Simulation summary

[rSCAN] Cd4Hg2SeSTe4 [C2, monoclinic]: conduction-band effective mass = 0.05 m_0
[LDA] Mg2GeSiN4 [P21, monoclinic]: conduction-band effective mass = 0.32 m_0
[GLLB-SC] W2MoS3Se3 [Cm, monoclinic], nanosheet, number of layers: 1: conduction-band effective mass = 0.45 m_0
[GFN1-xTB (tight binding)] B6P4SbAs [C222, orthorhombic]: conduction-band effective mass = 0.46 m_0
[PBE] Y2ScInAl8N12 [Cm, monoclinic]: conduction-band effective mass = 0.40 m_0
[r2SCAN+rVV10] MgCdZn8Se10 [Pm]: conduction-band effective mass = 0.13 m_0
[LDA] Sb2Se3 [Pnma, orthorhombic], nanosheet, N = 3 layers (remark: doubtful): conduction-band effective mass = 0.25 m_0
[PBE] KCuNb2O6 [R32]: conduction-band effective mass = 0.49 m_0
[LDA] Li5Cl3Br2 [R-3m, rhombohedral]: conduction-band effective mass = 0.49 m_0
[PBE] ScTi2TaO8 [I-4] (remark: doubtful): conduction-band effective mass = 1.30 m_0
[r²SCAN] 3R-MoSe2, nanosheet, number of layers: 1: conduction-band effective mass = 0.56 m_0
[PBEsol] LuAlGa2O6 [Cm]: conduction-band effective mass = 0.32 m_0
[PBEsol] Sn3MgO4 [P-1]: conduction-band effective mass = 0.46 m_0
[PBEsol] HfSn2GeO8 [Immm, orthorhombic]: conduction-band effective mass = 0.26 m_0
[PBE] lithium niobium bismuth oxide Li2NbBiO6 [R3, rhombohedral]: conduction-band effective mass = 0.67 m_0
[LDA] monoclinic GaTe [C2/m, monoclinic], nanosheet, number of layers: 1: conduction-band effective mass = 0.28 m_0